crystal  space group  system  method  static εr
tetragonal AlGa2PAs2  #119  +2% strain applied along the [100] axis  r²SCAN  12
Na2HgSe2  I4/mmm  +1.6% biaxial strain in the (001) plane  r²SCAN  7
triclinic MgCdZnS3  #1  -  GGA-PBEsol  8
orthorhombic BaIn2S2Se2  #66  -  r²SCAN  9
monoclinic Cs5H3F2  #12  (001) in-plane biaxial strain of -2.4%  GGA-PBEsol  9
orthorhombic Na3H2F  #71  -  GGA-PBEsol  8
orthorhombic InNbO4  #30  -  GGA-PBEsol  21
Na2SrPbCl6  R3  +2.25% shear strain between [11-20] and [1-100]  r²SCAN  8